Simulation summary

Crystal & Symmetry & Functional & Remark & Highest phonon wavenumber at q = 0 (without LO–TO splitting) [cm^-1] \\
\hline
rhombohedral Cd$_{4}$S$_{2}$SeTe & #160 & PET-MAD-S 1.6 (machine-learned potential) & without LO-TO splitting & 287 \\